{"compound": "Pb3SSe3Zn", "space_group": "Cm", "system": "with the lattice vectors of Pb3CdSSe3", "method": "HSE06 hybrid DFT", "mean nearest-neighbour distance [Å]": 2.663, "mean distance between the zinc site and the 6 closest atoms [Å]": 2.882}
{"compound": "B3InN4", "space_group": "Imm2", "system": "with the lattice vectors of GaB3N4", "method": "r2SCAN+D3(BJ)", "mean nearest-neighbour distance [Å]": 1.487, "mean distance between the indium site and the 3 closest atoms [Å]": 1.791}
{"compound": "Rh5Ta3", "space_group": "Cmmm", "system": "ε_biax = +2.4% in the (010) plane, all other strains zero", "method": "r2SCAN meta-GGA", "mean nearest-neighbour distance [Å]": 2.718, "minimum first-shell coordination distance d_min of Ta [Å]": 2.677, "maximum distance from Ta to its first-shell neighbors [Å]": 3.081}
{"compound": "Ba2MnS6U", "space_group": "Fm-3m", "system": "under uniaxial strain of +1.5% in the [110] direction, other dimensions fixed", "method": "DFT (PBEsol)", "mean nearest-neighbour distance [Å]": 2.637, "minimum first-shell coordination distance d_min of U [Å]": 2.518, "maximum distance from U to its first-shell neighbors [Å]": 2.528}
{"compound": "KRuO3", "space_group": "R-3", "system": "+4.5% biaxial strain in the (0001) plane, other dimensions held", "method": "r2SCAN meta-GGA", "mean nearest-neighbour distance [Å]": 2.118, "minimum first-shell coordination distance d_min of Ru [Å]": 1.983, "maximum distance from Ru to its first-shell neighbors [Å]": 1.993}
{"compound": "D019 WCo3", "space_group": "P63/mmc", "system": "+2.4% biaxial strain in the (0001) plane, other dimensions held", "method": "DFT (PBEsol)", "mean nearest-neighbour distance [Å]": 2.501, "minimum first-shell coordination distance d_min of Co [Å]": 2.489, "maximum distance from Co to its first-shell neighbors [Å]": 2.655}
{"compound": "HfTa3Zn8", "space_group": "P3m1", "system": "on the lattice of HfZr3Zn8", "method": "DFT (PBEsol)", "mean nearest-neighbour distance [Å]": 2.650, "mean distance between the tantalum site and the 16 closest atoms [Å]": 3.039}
{"compound": "GaY4Zn3", "space_group": "R-3m", "system": "under uniaxial strain of +3.6% in the [1-100] direction, other dimensions fixed", "method": "r2SCAN meta-GGA", "mean nearest-neighbour distance [Å]": 3.065, "minimum first-shell coordination distance d_min of Ga [Å]": 3.090, "maximum distance from Ga to its first-shell neighbors [Å]": 3.187}
{"compound": "alpha-CNa2O3", "system": "ε_biax = -1.5% in the (0001) plane, all other strains zero", "method": "HSE06 hybrid DFT", "mean nearest-neighbour distance [Å]": 1.666, "minimum first-shell coordination distance d_min of Na [Å]": 2.307, "maximum distance from Na to its first-shell neighbors [Å]": 2.578}
{"compound": "ordered TiGa0.75Al0.25", "space_group": "Pmm2", "system": "with the lattice vectors of Zr4Ga3Al", "method": "r2SCAN meta-GGA", "mean nearest-neighbour distance [Å]": 2.714, "mean distance between the titanium site and the 7 closest atoms [Å]": 2.864}
{"compound": "O2Sr", "space_group": "C2/c", "system": "+2.25% [010]/[001] shear strain", "method": "HSE06 hybrid DFT", "mean nearest-neighbour distance [Å]": 1.831, "minimum first-shell coordination distance d_min of O [Å]": 1.477, "maximum distance from O to its first-shell neighbors [Å]": 1.478}
{"compound": "Ge2IrNi3Si2", "space_group": "Pm", "system": "under uniaxial strain of +2.4% in the [001] direction, other dimensions fixed", "method": "r2SCAN meta-GGA", "mean nearest-neighbour distance [Å]": 2.348, "minimum first-shell coordination distance d_min of Ni [Å]": 2.289, "maximum distance from Ni to its first-shell neighbors [Å]": 2.926}
{"compound": "ordered Cd0.5Zn0.5Se", "space_group": "Pna2_1", "system": "with the lattice vectors of CdZnS2", "method": "HSE06 hybrid DFT", "mean nearest-neighbour distance [Å]": 2.403, "mean distance between the selenium site and the 4 closest atoms [Å]": 2.451}
{"compound": "GeHfO4", "space_group": "I4_1/a", "method": "HSE06 hybrid DFT", "remark": "doubtful: two programs disagree under PBEsol", "mean nearest-neighbour distance [Å]": 1.826, "minimum first-shell coordination distance d_min of O [Å]": 1.767, "maximum distance from O to its first-shell neighbors [Å]": 1.767}
{"compound": "tetragonal SrTiO3", "space_group": "I4/mcm", "system": "-3% biaxial strain in the (001) plane, other dimensions held", "method": "DFT (PBEsol)", "mean nearest-neighbour distance [Å]": 2.040, "minimum first-shell coordination distance d_min of Sr [Å]": 2.527, "maximum distance from Sr to its first-shell neighbors [Å]": 2.918}
{"compound": "SeW2", "space_group": "C2/m", "system": "with the lattice vectors of Nb2Se", "method": "DFT (PBEsol)", "mean nearest-neighbour distance [Å]": 2.626, "mean distance between the W site and its first-shell neighbors [Å]": 2.841}
{"compound": "Ag5SbS4", "space_group": "C2/m", "system": "+2% uniaxial strain along [100], other dimensions held", "method": "r2SCAN meta-GGA", "mean nearest-neighbour distance [Å]": 2.590, "minimum first-shell coordination distance d_min of S [Å]": 2.512, "maximum distance from S to its first-shell neighbors [Å]": 2.965}
{"compound": "Ba3Nb2O8", "space_group": "R-3m", "system": "with the lattice vectors of Sr3Nb2O8", "method": "HSE06 hybrid DFT", "mean nearest-neighbour distance [Å]": 1.968, "mean distance between the Ba site and its first-shell neighbors [Å]": 2.580}
{"compound": "ordered Hf0.5Zr0.5ZnGa2", "space_group": "I4/mmm", "system": "ε_biax = +1% in the (110) plane, all other strains zero", "method": "r2SCAN meta-GGA", "mean nearest-neighbour distance [Å]": 2.852, "minimum first-shell coordination distance d_min of Hf [Å]": 2.852, "maximum distance from Hf to its first-shell neighbors [Å]": 2.880}
{"compound": "L10 FeNi", "space_group": "P4/mmm", "system": "under uniaxial strain of +2.25% in the [110] direction, other dimensions fixed", "method": "DFT (PBEsol)", "mean nearest-neighbour distance [Å]": 2.483, "minimum first-shell coordination distance d_min of Fe [Å]": 2.483, "maximum distance from Fe to its first-shell neighbors [Å]": 2.511}
{"compound": "AgGaS2", "space_group": "P3m1", "system": "under uniaxial strain of +3% in the [11-20] direction, other dimensions fixed", "method": "HSE06 hybrid DFT", "mean nearest-neighbour distance [Å]": 2.412, "minimum first-shell coordination distance d_min of Ag [Å]": 2.449, "maximum distance from Ag to its first-shell neighbors [Å]": 2.974}
{"compound": "Cd4La3", "space_group": "Immm", "system": "with the lattice vectors of La3Ga4", "method": "r2SCAN meta-GGA", "mean nearest-neighbour distance [Å]": 2.842, "mean distance between the Cd site and its first-shell neighbors [Å]": 2.619}
{"compound": "CGa2Mo2", "space_group": "P6_3/mmc", "system": "under uniaxial strain of +1.6% in the [0001] direction, other dimensions fixed", "method": "r2SCAN meta-GGA", "mean nearest-neighbour distance [Å]": 2.275, "minimum first-shell coordination distance d_min of C [Å]": 2.122, "maximum distance from C to its first-shell neighbors [Å]": 2.122}
{"compound": "ordered In0.5Al0.5As0.75Sb0.25", "space_group": "R3m", "system": "with the lattice vectors of In2Al2P3Sb", "method": "r2SCAN meta-GGA", "mean nearest-neighbour distance [Å]": 2.489, "mean distance between the arsenic site and the 4 closest atoms [Å]": 2.503}